Simulation summary

Within Boltzmann equation in r2SCAN, BaCd2Sb2 (Pnma) (temperature: 300) is found to have an average κL (r2SCAN, 300 K) of 0.63 W/m·K, a lattice contribution to the thermal conductivity along the least conducting axis at room temperature, calculated by solving the BTE with the r²SCAN functional of 0.45 W/m·K, an anisotropy factor κ_lat(max)/κ_lat(min) at room temperature from the BTE with the r2SCAN meta-GGA of 2.08, a ⟨Γ/ω⟩ (phonon BTE, r2SCAN, 300 K) of 4.33 % and a fraction of the phonon thermal conductivity carried by interband tunneling at room temperature (r2SCAN BTE) of 22.26 %.
Within Boltzmann equation in r2SCAN, NaTaSe2 (No. 194) (temperature: 300) is found to have an average κL (r2SCAN, 300 K) of 8.4 W/m·K, a lattice contribution to the thermal conductivity along the least conducting axis at room temperature, calculated by solving the BTE with the r²SCAN functional of 3.19 W/m·K, an anisotropy factor κ_lat(max)/κ_lat(min) at room temperature from the BTE with the r2SCAN meta-GGA of 3.43, a ⟨Γ/ω⟩ (phonon BTE, r2SCAN, 300 K) of 0.86 % and a fraction of the phonon thermal conductivity carried by interband tunneling at room temperature (r2SCAN BTE) of 1.43 %.